Al3Cu12Ge in Im-3m
functional: r2SCAN meta-GGA
density of electronic states g(E) within roughly 0.4 eV on either side of the Fermi level: 0.271 states/eV per atom
E_mix (ref. Cu3Ge and Cu3Al, both Pm-3m): 2.295 meV/atom

Al2Ga2PSb3 in Pmm2
functional: WC
formation energy from the elements: -0.2 eV per atom